Calculated properties

CsSrBrCl2 (P4mm) by HSE06 (remark: doubtful: it includes the strain energy of another functional's geometry) => mixing energy relative to CsSrCl3 and CsSrBr3 in the Cm structure -2.880 meV atom⁻¹